DFT results

r2SCAN run on MoRh2Al3 [P4/mmm, No. 123] finished: formation energy per atom = -0.79 eV/atom
PET-OMat-S (machine-learned potential) run on LaIrGa5 [P4/mmm, No. 123] finished: formation energy per atom = -0.55 eV/atom
PBEsol run on Cd5ZnSSe5 [P3m1, No. 156] finished: formation energy per atom = -0.57 eV/atom
PBEsol run on Pu2O2Se [P-3m1, No. 164] finished: formation energy per atom = -2.81 eV/atom
LAK run on YPO4 [P6222] (remark: doubtful: it includes the strain energy of another functional's geometry) finished: formation energy per atom = -3.10 eV/atom
PBEsol+D3(BJ) run on LiCu2F6 [P321] (remark: doubtful: it includes the strain energy of another functional's geometry) finished: formation energy per atom = -1.66 eV/atom
r2SCAN run on NaIn2LaP2 [P-3m1, No. 164] finished: formation energy per atom = -0.42 eV/atom
PBEsol run on Hg2MgO3 [Cmc2_1, No. 36] finished: formation energy per atom = -1.06 eV/atom
r2SCAN run on Sc2MnIr3 [P-3m1, No. 164] finished: formation energy per atom = -0.89 eV/atom
PET-OMat-S (machine-learned potential) run on RbNaPb2P2 [P3m1, No. 156] finished: formation energy per atom = -0.24 eV/atom
MACE-MPA-0 (machine-learned potential) run on Ta3SnGe5 [C2, No. 5] finished: formation energy per atom = -0.14 eV/atom
r2SCAN run on HfZrTaSe6 [Cm, No. 8] (remark: doubtful: it includes the strain energy of another functional's geometry) finished: formation energy per atom = -1.32 eV/atom
r2SCAN run on USb2 [P4/nmm, No. 129] (remark: not the ground state) finished: formation energy per atom = -0.52 eV/atom [experimental value: formation enthalpy -176 kJ/mol (298 K)]
PET-OMat-S (machine-learned potential) run on Zr4MnPdP2 [Pm, No. 6] finished: formation energy per atom = -0.87 eV/atom
r2SCAN run on LaNiSb2 [P4/nmm] finished: formation energy per atom = -0.85 eV/atom
r2SCAN run on Fe5Si [P-3m1, No. 164] finished: formation energy per atom = -0.16 eV/atom
PBEsol run on Bi2SbS2 [C2/m, No. 12] finished: formation energy per atom = -0.22 eV/atom
HSE06 run on Y3SbO6 [R-3, No. 148] (remark: doubtful: it includes the strain energy of another functional's geometry) finished: formation energy per atom = -3.04 eV/atom
LDA run on BaSnHf2O6 [Pmm2, No. 25] (remark: doubtful: it includes the strain energy of another functional's geometry) finished: formation energy per atom = -3.24 eV/atom
SevenNet-0+D3(BJ) (machine-learned potential) run on SrCdH4F8 [F222, No. 22] finished: formation energy per atom = -2.28 eV/atom
TM run on Ta3MoC4 [Pm-3m, No. 221] finished: formation energy per atom = -0.51 eV/atom
r2SCAN run on Sc2In2Al3Sb7 [Cm] finished: formation energy per atom = -0.23 eV/atom
SevenNet-l3i5 (machine-learned potential) run on PbCd3Se2S2 [P1, No. 1], P1 chemical order, 68% hetero-pairs finished: formation energy per atom = -0.56 eV/atom
PBEsol run on SbIn3S6 [P21/m] finished: formation energy per atom = -0.50 eV/atom